[rev-vdW-DF2] adsorbed Ir(CH2CHCH2)3 on Ir(111) with preadsorbed O at 7.4 atoms/nm², A = 1.61 nm²: shortest bond from adsorbate C to surface Ir = 2.18 Å, longest Ir-C bond length within the adsorbate = 2.46 Å, longest C-C bond length within the adsorbate = 1.47 Å, C-H bond length within the adsorbate = 1.15 Å